When a (110) film of MgLaYAl (about 8 Å thick, with Ce for the outermost La) is calculated with PBEsol, the mean nearest-neighbour distance is 3.151 Å, the z_max − z_min of the atomic positions is 5.679 Å and the distance from a substituent to the closest unsubstituted atom of the slab is 3.115 Å.

We ran r2SCAN on the (0 1 0) surface of SnNi2Y2 (Immm) (11.1 Å slab) and found that its mean nearest-neighbour distance is 2.611 Å, its slab thickness d between the centres of the outermost atoms is 10.22 Å and its shortest interatomic contact is 2.196 Å.

When the (0001) surface of cobalt titanate (R-3) (18.4 Å slab) is calculated with PBEsol, the mean nearest-neighbour distance is 1.892 Å, the slab thickness d between the centres of the outermost atoms is 16.73 Å and the shortest interatomic contact is 1.824 Å.

When the (1 1 0) surface of CuPt3 (P4/mmm) (7.7 Å slab) is calculated with r2SCAN, the mean nearest-neighbour distance is 2.638 Å, the slab thickness d between the centres of the outermost atoms is 5.728 Å and the shortest interatomic contact is 2.604 Å.

We ran r2SCAN on the (1 0 0) surface of NbCuK2Se4 (Fddd) (4.3 Å slab) and found that its mean nearest-neighbour distance is 2.580 Å, its slab thickness d between the centres of the outermost atoms is 4.416 Å and its shortest interatomic contact is 2.293 Å.

When the (1 1 0) surface of Pt2Fe2V (C2/m) (9.5 Å slab) is calculated with PBEsol (remark: doubtful), the mean nearest-neighbour distance is 2.554 Å, the slab thickness d between the centres of the outermost atoms is 8.733 Å and the shortest interatomic contact is 2.514 Å.

We ran PBEsol on the (0 0 1) surface of Ir6MnTi5 (P2/m) (19.8 Å slab) (remark: not the ground state) and found that its mean nearest-neighbour distance is 2.599 Å, its slab thickness d between the centres of the outermost atoms is 17.82 Å and its shortest interatomic contact is 2.501 Å.

We ran r2SCAN on the (11-20) surface of SnSi3C2Ge2 (P3m1) (5.4 Å slab) and found that its mean nearest-neighbour distance is 2.056 Å, its slab thickness d between the centres of the outermost atoms is 4.712 Å and its shortest interatomic contact is 1.540 Å.

When the (10-11) surface of Sn4AuNi2 (R-3m) (10.9 Å slab) is calculated with r2SCAN, the mean nearest-neighbour distance is 2.609 Å, the slab thickness d between the centres of the outermost atoms is 9.605 Å and the shortest interatomic contact is 2.572 Å.

When the (0 1 0) surface of Ti3CN2 (Cmcm) (12.7 Å slab) is calculated with r2SCAN, the mean nearest-neighbour distance is 2.079 Å, the slab thickness d between the centres of the outermost atoms is 10.79 Å and the shortest interatomic contact is 2.001 Å.

When a sheet of Hf2TiSe4Te2 (Cm) (2 layers) is calculated with r2SCAN+D3(BJ), the mean nearest-neighbour distance is 2.655 Å, the z_max − z_min of the atomic positions is 9.857 Å and the mean interlayer d-spacing is 6.453 Å.

When the (1 1 0) surface of L10 PtV (9.4 Å slab) is calculated with r2SCAN, the mean nearest-neighbour distance is 2.617 Å, the slab thickness d between the centres of the outermost atoms is 7.502 Å and the shortest interatomic contact is 2.555 Å.

When the (1 1 0) surface of PdCoTiZr (P4mm) (4.2 Å slab) is calculated with r2SCAN, the mean nearest-neighbour distance is 2.446 Å, the slab thickness d between the centres of the outermost atoms is 2.339 Å and the shortest interatomic contact is 2.284 Å.

When a (100) slab of InAg5Sr (≈7 Å thick, Ag → Au substitution at the outermost Ag sites) is calculated with PBEsol, the mean nearest-neighbour distance is 2.787 Å, the z_max − z_min of the atomic positions is 5.896 Å and the distance from a substituent to the closest unsubstituted atom of the slab is 2.746 Å.

When the (1 1 1) surface of simple cubic polonium (11.4 Å slab) is calculated with r2SCAN, the mean nearest-neighbour distance is 3.255 Å, the slab thickness d between the centres of the outermost atoms is 9.729 Å and the shortest interatomic contact is 3.254 Å.

When the (010) surface of Cd2ZnS2Te (Cm) (8.3 Å film) is calculated with HSE06, the mean nearest-neighbour distance is 2.430 Å, the slab thickness d between the centres of the outermost atoms is 7.196 Å and the shortest interatomic contact is 2.274 Å.